At the DFT (PBEsol) level, Be2STe (Pmc21) shows a hole mass (harmonic mean over directions) of 0.417 m_e.
According to DFT (r2SCAN), cubic Ba2BiTaO6 (at 10 GPa) has a hole mass (harmonic mean over directions) of 0.344 m_e.
According to r2SCAN+D3(BJ), C9H5N (P-1) (+1.5% biaxial strain in the (001) plane) has a hole mass (harmonic mean over directions) of 2.761 m_e, an energy relative to the unstrained cell of 0.256 meV/atom and a mean in-plane stress, positive in tension of 0.237 GPa.
At the rVV10 level, C6H16Al2Cl4N2 (P-1) shows a hole mass (harmonic mean over directions) of 2.675 m_e.
At the mBEEF level, LiAcFeH6 (P3m1) (remark: doubtful) shows a hole mass (harmonic mean over directions) of 8.321 m_e.
According to rVV10, C16H10ZnN4O2 (P-1) (-2.4% uniaxial strain along [100]) has a hole mass (harmonic mean over directions) of 2.402 m_e, an energy relative to the unstrained cell of 0.098 meV/atom and a uniaxial stress, positive in tension of -0.119 GPa.
According to MVS, CdP2 (Pna21) (+2% biaxial strain in the (100) plane, other dimensions held) has a hole mass (harmonic mean over directions) of 0.631 m_e.
According to DFT (r2SCAN), Ta3V3N10 (Amm2) (+1% biaxial strain in the (001) plane) has a hole mass (harmonic mean over directions) of 0.504 m_e, an energy relative to the unstrained cell of 2.355 meV/atom and a mean in-plane stress, positive in tension of 3.451 GPa.